SrRhBe (P4/nmm) | r²SCAN with the coupling to phonons | Sommerfeld constant from r2SCAN with any spin-orbit coupling correction included 3.53 mJ/(mol K²)
TlMn<sub>2</sub>Cl<sub>6</sub> (P-31m, No. 162) | Boltzmann equation in r²SCAN+U+rVV10 (remark: without scattering by electrons or spins; metallic, and in good metals electrons carry most of the heat; the lattice part leaves out scattering by electrons, so may be too high) | smallest principal value of the lattice thermal conductivity tensor at 300 K from the Boltzmann transport equation with r²SCAN+U 0.71 W m⁻¹ K⁻¹ | ratio of maximum to minimum directional lattice thermal conductivity at 300 K from the Boltzmann transport equation with r2SCAN+U 1.39 | r2SCAN+U+rVV10 mean lattice thermal conductivity κ<sub>l</sub> at 300 K 0.895 W m⁻¹ K⁻¹
WRh (Pmma, No. 51) | DFT-PBEsol | heat of formation -0.19 eV atom⁻¹
Na<sub>4</sub>Ca<sub>2</sub>MgSi<sub>2</sub>N<sub>6</sub> (C2/m, No. 12) | DFT-HSE06 | calculated E<sub>g</sub> 3.13 eV
ZrBr (R-3m, No. 166) | r²SCAN+D4 | heat of formation -1.18 eV atom⁻¹
Ca<sub>6</sub>N<sub>3</sub>I<sub>2</sub>Cl (P-3m1, No. 164) | DFT-r2SCAN | atomic volume 21.5 Å³ per atom
V<sub>5</sub>Ge<sub>3</sub> (P6<sub>3</sub>/mcm, No. 193) | DFT-r2SCAN | maximum atomic magnetic moment μ<sub>max</sub> 1.47 μ_B | magnetization 0.17 T | spin polarization ratio at the Fermi energy (absolute value) 20 %
antifluorite Mg<sub>2</sub>Ge | DFT-HSE06 | HSE06 conduction-band complexity factor 3.2 | smallest principal electron effective mass (HSE06) 0.26 m₀ | HSE06 electron effective mass along the heaviest direction 0.26 m₀ | minimum vertical separation between the two lowest conduction bands near the CBM (HSE06) 0.51 eV | assured Fermi surface complexity factor for electrons from HSE06 3.2 | assured electron density-of-states effective mass (HSE06) 0.56 m₀
Ti<sub>2</sub>PtGa (I4/mmm, No. 139) | DFT-r2SCAN | bulk modulus 161 GPa
ZrCu<sub>2</sub>Si<sub>2</sub> (I4/mmm, No. 139), temperature: 300 | self-consistent phonons (a learned potential corrected by r²SCAN, on DFT's structure as the potential relaxed it when warm) | static ω<sub>min</sub> in the supercell (SCPH, r2SCAN-corrected ML potential, T = 300 K) 57 cm⁻¹ | lowest cell-doubling ω<sub>static</sub> (SCPH, 300 K, r2SCAN-corrected MLP) 97 cm⁻¹ | static frequency of the lowest Γ-point optical phonon at 300 K from SCPH with an r2SCAN-corrected potential 148 cm⁻¹ | SCPH anharmonicity parameter σ at T = 300 K with quantum nuclear motion, using an interatomic potential corrected to the r2SCAN level 0.19 | SCPH atomic volume at 300 K using an r2SCAN-corrected potential 14.42 Å³ per atom | F<sub>vib</sub>(300 K, SCPH, r2SCAN-corrected MLIP) 4.6 meV atom⁻¹
Mg2V4O9 (C2/c) | DFT-r2SCAN | calculated density 4.41 g/cc | energy above the convex hull of competing phases 23 meV atom⁻¹
Zr<sub>2</sub>NbC<sub>2</sub>(001) surface (C2/m, No. 12) | DFT-r2SCAN | surface energy γ 2.22 J/m2
tetragonal NaTaO<sub>3</sub> (P4/mbm, No. 127) | MPB, on r²SCAN with the gap of HSE06 | minimum pitch between two waveguides at 633 nm 1010 nm
Nd<sub>2</sub>Zr<sub>2</sub>O<sub>7</sub> (Fd-3m, No. 227) | DFT-r2SCAN | r2SCAN phonon thermal conductivity in the a direction at 300 K from Boltzmann transport theory 1.61 W m⁻¹ K⁻¹ | b-axis lattice thermal conductivity at 300 K from the Boltzmann transport equation with r2SCAN 1.61 W m⁻¹ K⁻¹ | κ<sub>L</sub> along c at 300 K (r2SCAN-BTE) 1.61 W m⁻¹ K⁻¹ | r2SCAN BTE mean free path Λ<sub>50</sub> at 50% thermal conductivity accumulation at 300 K 24.6 nm | lattice contribution to the thermal conductivity at 300 K (directional average, single isotope per element, r2SCAN + BTE) 1.62 W m⁻¹ K⁻¹ | 4-phonon to total scattering rate ratio for heat-carrying modes (phonon BTE, r2SCAN, 300 K) 20.7 % [experimental value: thermal conductivity = 1.42 W/(m K) (pyrochlore, ceramic, 293 K, approximate value)]
KSn (I4<sub>1</sub>/acd, No. 142) | DFT-HSE06 | calculated E<sub>g</sub>^dir 1.34 eV
YPd2B2C (I4/mmm), (110) surface | DFT-r2SCAN | surface energy γ 1.51 J/m2